{"formula": "rhombohedral Cs2 O12 Pa3 Pt1", "sg": "R-3m", "xc": "r2SCAN", "density-of-states mass of conduction electrons [mₑ]": 6.7, "effective DOS Nc (T = 300 K) [cm^-3]": 4.4e+20, "separation between the lowest conduction band and the next one of the same spin [eV]": 0.03, "mh* [mₑ]": 4.9, "mdh* [mₑ]": 3.8, "VB effective density of states at 300 K [cm^-3]": 1.9e+20}
{"formula": "trigonal Al1 Cl6 In1 Pb1", "sg": "P312", "xc": "r2SCAN+rVV10", "density-of-states mass of conduction electrons [mₑ]": 1.0, "effective DOS Nc (T = 300 K) [cm^-3]": 2.5e+19, "energy of the next conduction band above the lowest one [eV]": 0.98, "mh* [mₑ]": 1.0, "mdh* [mₑ]": 1.5, "VB effective density of states at 300 K [cm^-3]": 4.8e+19}
{"formula": "monoclinic Ba1 F7 Ti1 Zn1", "sg": "P21/c", "xc": "r2SCAN+U", "density-of-states mass of conduction electrons [mₑ]": 17, "effective DOS Nc (T = 300 K) [cm^-3]": 1.8e+21, "separation between the lowest conduction band and the next one of the same spin [eV]": 0.00, "separation between Ec↑ and Ec↓ [eV]": 0.65, "mdh* [mₑ]": 21, "VB effective density of states at 300 K [cm^-3]": 2.4e+21}
{"formula": "trigonal Ag1 Ca1 F6 Ir1", "sg": "P-31c", "xc": "r2SCAN", "density-of-states mass of conduction electrons [mₑ]": 0.61, "effective DOS Nc (T = 300 K) [cm^-3]": 1.2e+19, "energy of the next conduction band above the lowest one [eV]": 0.52, "mh* [mₑ]": 7.8, "mdh* [mₑ]": 13, "VB effective density of states at 300 K [cm^-3]": 1.2e+21}
{"formula": "Ba2CrUS6", "sg": "C2/m", "xc": "r2SCAN", "density-of-states mass of conduction electrons [mₑ]": 5.7, "effective DOS Nc (T = 300 K) [cm^-3]": 3.5e+20, "separation between the lowest conduction band and the next one of the same spin [eV]": 0.03, "mh* [mₑ]": 3.4, "mdh* [mₑ]": 4.1, "VB effective density of states at 300 K [cm^-3]": 2.1e+20}
{"formula": "orthorhombic Na7 O6 P1", "sg": "Ibam", "xc": "r2SCAN", "density-of-states mass of conduction electrons [mₑ]": 0.46, "effective DOS Nc (T = 300 K) [cm^-3]": 7.7e+18, "energy of the next conduction band above the lowest one [eV]": 2.24, "mh* [mₑ]": 16, "mdh* [mₑ]": 19, "VB effective density of states at 300 K [cm^-3]": 2.1e+21}
{"formula": "monoclinic C9H13ClO4", "sg": "P21", "xc": "r2SCAN+rVV10", "density-of-states mass of conduction electrons [mₑ]": 5.2, "effective DOS Nc (T = 300 K) [cm^-3]": 3e+20, "energy of the next conduction band above the lowest one [eV]": 0.01, "mh* [mₑ]": 31, "mdh* [mₑ]": 23, "VB effective density of states at 300 K [cm^-3]": 2.8e+21}
{"formula": "β-hafnium nitride bromide", "xc": "r2SCAN+rVV10", "density-of-states mass of conduction electrons [mₑ]": 3.0, "effective DOS Nc (T = 300 K) [cm^-3]": 1.3e+20, "energy of the next conduction band above the lowest one [eV]": 1.26, "mh* [mₑ]": 1.0, "mdh* [mₑ]": 1.4, "VB effective density of states at 300 K [cm^-3]": 4.1e+19}
{"formula": "tetragonal As4 Ba8 H2 O1", "sg": "I4/mmm", "xc": "r2SCAN+rVV10", "density-of-states mass of conduction electrons [mₑ]": 0.38, "effective DOS Nc (T = 300 K) [cm^-3]": 5.8e+18, "energy of the next conduction band above the lowest one [eV]": 0.13, "mh* [mₑ]": 0.54, "mdh* [mₑ]": 1.1, "VB effective density of states at 300 K [cm^-3]": 2.8e+19}
{"formula": "orthorhombic Ba2 Ge2 Te5", "sg": "Pna21", "xc": "r2SCAN+rVV10", "density-of-states mass of conduction electrons [mₑ]": 0.88, "effective DOS Nc (T = 300 K) [cm^-3]": 2.1e+19, "energy of the next conduction band above the lowest one [eV]": 0.00, "mh* [mₑ]": 1.3, "mdh* [mₑ]": 1.8, "VB effective density of states at 300 K [cm^-3]": 6.3e+19}
{"formula": "triclinic C9H14N2O2", "sg": "P-1", "xc": "r2SCAN+rVV10", "density-of-states mass of conduction electrons [mₑ]": 12, "effective DOS Nc (T = 300 K) [cm^-3]": 1e+21, "energy of the next conduction band above the lowest one [eV]": 0.03, "mh* [mₑ]": 5.3, "mdh* [mₑ]": 7.2, "VB effective density of states at 300 K [cm^-3]": 4.8e+20}
{"formula": "hematite (diiron trioxide)", "xc": "r2SCAN+U", "density-of-states mass of conduction electrons [mₑ]": 26, "effective DOS Nc (T = 300 K) [cm^-3]": 3.3e+21, "separation between the lowest conduction band and the next one of the same spin [eV]": 0.01, "mh* [mₑ]": 1.8, "mdh* [mₑ]": 5.9, "VB effective density of states at 300 K [cm^-3]": 3.6e+20}
{"formula": "triclinic Rb2Zn(H2P2O7)2·2H2O", "sg": "P-1", "xc": "r2SCAN", "density-of-states mass of conduction electrons [mₑ]": 0.51, "effective DOS Nc (T = 300 K) [cm^-3]": 9e+18, "energy of the next conduction band above the lowest one [eV]": 2.18, "mh* [mₑ]": 13, "mdh* [mₑ]": 9.5, "VB effective density of states at 300 K [cm^-3]": 7.4e+20}
{"formula": "trigonal As2 F9 Tl3", "sg": "P-3m1", "xc": "r2SCAN", "density-of-states mass of conduction electrons [mₑ]": 2.1, "effective DOS Nc (T = 300 K) [cm^-3]": 7.7e+19, "energy of the next conduction band above the lowest one [eV]": 0.37, "mh* [mₑ]": 1.2, "mdh* [mₑ]": 1.3, "VB effective density of states at 300 K [cm^-3]": 3.6e+19}
{"formula": "tetragonal N5 Pm4 Sm1", "sg": "I4", "xc": "r2SCAN", "density-of-states mass of conduction electrons [mₑ]": 0.20, "effective DOS Nc (T = 300 K) [cm^-3]": 2.3e+18, "energy of the next conduction band above the lowest one [eV]": 1.31, "mh* [mₑ]": 0.54, "mdh* [mₑ]": 1.2, "VB effective density of states at 300 K [cm^-3]": 3.5e+19}
{"formula": "KHg(HF2)F4", "sg": "P-1", "xc": "r2SCAN", "density-of-states mass of conduction electrons [mₑ]": 14, "effective DOS Nc (T = 300 K) [cm^-3]": 1.3e+21, "energy of the next conduction band above the lowest one [eV]": 4.74, "mh* [mₑ]": 5.0, "mdh* [mₑ]": 9.8, "VB effective density of states at 300 K [cm^-3]": 7.7e+20}
{"formula": "LaRhS3", "sg": "Pnma", "xc": "r2SCAN", "density-of-states mass of conduction electrons [mₑ]": 2.5, "effective DOS Nc (T = 300 K) [cm^-3]": 9.7e+19, "energy of the next conduction band above the lowest one [eV]": 0.00, "mh* [mₑ]": 1.3, "mdh* [mₑ]": 2.9, "VB effective density of states at 300 K [cm^-3]": 1.2e+20}
{"formula": "monoclinic As1 Na1 O5 Pu1", "sg": "C2/c", "xc": "r2SCAN", "density-of-states mass of conduction electrons [mₑ]": 8.6, "effective DOS Nc (T = 300 K) [cm^-3]": 6.3e+20, "separation between the lowest conduction band and the next one of the same spin [eV]": 0.17, "separation between Ec↑ and Ec↓ [eV]": 1.36, "mh* [mₑ]": 5.8, "mdh* [mₑ]": 10}
{"formula": "rhombohedral Bi1 Cs1 Rb1", "sg": "R3m", "xc": "r2SCAN+rVV10", "density-of-states mass of conduction electrons [mₑ]": 0.35, "effective DOS Nc (T = 300 K) [cm^-3]": 5.1e+18, "energy of the next conduction band above the lowest one [eV]": 1.54, "mh* [mₑ]": 2.7, "mdh* [mₑ]": 9.5, "VB effective density of states at 300 K [cm^-3]": 7.3e+20}
{"formula": "rhombohedral Al3 Li3 O8 Si1", "sg": "R-3m", "xc": "r2SCAN", "density-of-states mass of conduction electrons [mₑ]": 0.48, "effective DOS Nc (T = 300 K) [cm^-3]": 8.5e+18, "energy of the next conduction band above the lowest one [eV]": 2.03, "mh* [mₑ]": 2.2, "mdh* [mₑ]": 8.8, "VB effective density of states at 300 K [cm^-3]": 6.6e+20}
{"formula": "orthorhombic Er2 Po1 S2", "sg": "Immm", "xc": "r2SCAN+rVV10", "density-of-states mass of conduction electrons [mₑ]": 1.2, "effective DOS Nc (T = 300 K) [cm^-3]": 3.3e+19, "energy of the next conduction band above the lowest one [eV]": 0.44, "mh* [mₑ]": 0.35, "mdh* [mₑ]": 0.56, "VB effective density of states at 300 K [cm^-3]": 1.1e+19}
{"formula": "tetragonal Ir1 Mg1 O6 Sr2", "sg": "I4/m", "xc": "r2SCAN", "density-of-states mass of conduction electrons [mₑ]": 1.6, "effective DOS Nc (T = 300 K) [cm^-3]": 5e+19, "separation between the lowest conduction band and the next one of the same spin [eV]": 0.48, "mh* [mₑ]": 2.6, "mdh* [mₑ]": 4.1, "VB effective density of states at 300 K [cm^-3]": 2.1e+20}
{"formula": "monoclinic Cl3 Li1 V1", "sg": "C2/m", "xc": "r2SCAN+U", "density-of-states mass of conduction electrons [mₑ]": 11, "effective DOS Nc (T = 300 K) [cm^-3]": 9.7e+20, "separation between the lowest conduction band and the next one of the same spin [eV]": 0.10, "mh* [mₑ]": 18, "mdh* [mₑ]": 20, "VB effective density of states at 300 K [cm^-3]": 2.2e+21}
{"formula": "monoclinic Pb1 Te3 Th1", "sg": "P21/m", "xc": "r2SCAN+rVV10", "density-of-states mass of conduction electrons [mₑ]": 2.0, "effective DOS Nc (T = 300 K) [cm^-3]": 6.9e+19, "energy of the next conduction band above the lowest one [eV]": 0.01, "mh* [mₑ]": 0.70, "mdh* [mₑ]": 0.68, "VB effective density of states at 300 K [cm^-3]": 1.4e+19}